Calculated properties

SCAN+rVV10 predicts that cubic SrPtPb (P213) has an average DOS within approximately ±0.4 eV of the Fermi level of 0.461 states/eV per atom.

BLYP predicts that hexagonal CsCdCO3F (P-6m2) has an electron effective mass of 0.38 m₀.

PBEsol predicts that cubic NaBa4Ta3O12 (Im-3m) (remark: doubtful) has a hole conductivity effective mass (directional harmonic mean) of 3.296 m₀.

r2SCAN+D3(BJ) predicts that triclinic C18H12CuS12 (P-1) ((010) in-plane biaxial strain of +1.5%, no out-of-plane cell relaxation) has an average nearest-neighbor distance of 1.374 Å, a minimum distance from S to its nearest neighbors of 1.709 Å and a maximum first-shell S–neighbour separation r_max of 1.744 Å.